Computed values

[DFT (LDA)] TiVO4 (space group C2/c) (remark: doubtful: it includes the strain energy of another functional's geometry): formation energy = -3.03 eV per atom
[DFT (r2SCAN)] Sn3P4 (space group P63/m): formation energy = 0.24 eV per atom
[DFT (PBE)] TiV (space group Cmmm): formation energy = 0.12 eV per atom
[MACE-MPA-0 (machine-learned potential)] PtGeSi (space group I-4m2): formation energy = -0.05 eV per atom
[MACE-MPA-0 (machine-learned potential)] CGeSi (space group P3m1): formation energy = 0.33 eV per atom
[LAK] NiAs-type zirconium monotelluride (space group P6_3/mmc): formation energy = -0.78 eV per atom
[PET-OMAD-S (machine-learned potential)] ordered Sn0.75Si0.25S2 (space group R-3m): formation energy = -0.47 eV per atom
[optB88-vdW] Zn2GeGa5 (space group P3m1) (remark: doubtful: it includes the strain energy of another functional's geometry): formation energy = 0.11 eV per atom
[DFT (PBE)] BaSrHfTaO6 (space group F-43m): formation energy = -3.12 eV per atom
[DFT (LDA)] rutile tin(IV) oxide, started as Imma: formation energy = -1.91 eV per atom; vs experiment: formation enthalpy -138.8 kcal/mol, or -2.006 eV/atom (rutile)
[PET-OMAD-S (machine-learned potential)] Na2Nb3S6Te (space group P-62m): formation energy = -1.17 eV per atom
[LAK] ordered PbSe0.25Te0.75 (space group P4/mmm) (remark: doubtful: it includes the strain energy of another functional's geometry): formation energy = -0.49 eV per atom
[SCAN] Cr3Si-type Mo3Pt (remark: doubtful: it includes the strain energy of another functional's geometry): formation energy = -0.19 eV per atom
[DFT (r2SCAN)] IrFe2Ni (space group P3m1) (remark: doubtful: it includes the strain energy of another functional's geometry): formation energy = 0.08 eV per atom
[MACE-MPA-0 (machine-learned potential)] Li2NiIn (space group F-43m): formation energy = -0.21 eV per atom
[TPSS] PbSeO4 (lead(II) selenate) (space group C2/c) (remark: doubtful: it includes the strain energy of another functional's geometry): formation energy = -0.83 eV per atom; vs experiment: PbSeO4 (P21/c): formation enthalpy -148 kcal/mol, or -1.07 eV/atom (single crystal, 298 K)
[PET-OMAD-S (machine-learned potential)] Ga3As2Sb (space group P3m1): formation energy = -0.22 eV per atom
[DFT (PBEsol)] PbNdV2O5 (space group P4/mmm): formation energy = -2.29 eV per atom
[DFT (PBEsol)] cubic lead(II) titanate (space group Pm-3m), started as Pmmm: formation energy = -2.40 eV per atom; vs experiment: PbTiO3 (macedonite, P4mm): formation enthalpy -1198.7 kJ/mol (298.15 K)
[DFT (LDA)] ReMoTe4 (space group Pm) (remark: doubtful: it includes the strain energy of another functional's geometry): formation energy = -0.05 eV per atom
[PET-OMAD-S (machine-learned potential)] ordered Hf0.75Ti0.25N (space group Pm-3m): formation energy = -1.93 eV per atom
[DFT (r2SCAN)] In6P3As2Sb (space group P3m1) (remark: doubtful: it includes the strain energy of another functional's geometry): formation energy = -0.33 eV per atom
[DFT (PBEsol)] Ru2Co3Si10 (space group R-3m): formation energy = -0.48 eV per atom
[DFT (PBEsol)] WReS4 (space group P-6m2) (remark: doubtful: it includes the strain energy of another functional's geometry): formation energy = -0.64 eV per atom
[DFT (PBEsol)] ordered Ge1.5Si1.5Sb4 (space group Pm): formation energy = 0.34 eV per atom
[DFT (PBEsol)] WRe2S6, two-dimensional structure: formation energy = -0.52 eV per atom
[r2SCAN+D3(BJ)] HfCl4 (space group C2/c) (remark: doubtful: it includes the strain energy of another functional's geometry): formation energy = -2.16 eV per atom; vs experiment: HfCl4 (P2/c): formation enthalpy -991 kJ/mol
[DFT (PBE)] CdZnSSe (space group P3m1): formation energy = -0.63 eV per atom
[DFT (PBEsol)] CuFeOS (space group P3m1) (remark: not the ground state; doubtful: it includes the strain energy of another functional's geometry): formation energy = -0.52 eV per atom
[PET-OMat-S (machine-learned potential)] Ca2Sb2Te5 (space group P-3m1) (remark: doubtful: it includes the strain energy of another functional's geometry): formation energy = -0.76 eV per atom
[revPBE] NaO3I (space group P2_13) (remark: doubtful: it includes the strain energy of another functional's geometry): formation energy = -0.67 eV per atom; vs experiment: NaO3I (Pnma): formation enthalpy -482 kJ/mol, or -0.999 eV/atom (298 K)
[SCAN] ordered Hf0.25Ti0.75N (space group R-3m) (remark: doubtful: it includes the strain energy of another functional's geometry): formation energy = -1.96 eV per atom